According to r2SCAN+U, CuMn(CO3)2 (C2/m) has a formation energy of -1.47 eV per atom.
According to r2SCAN+rVV10, ScSn3Bi5 (P3m1) has a formation energy of -0.07 eV per atom.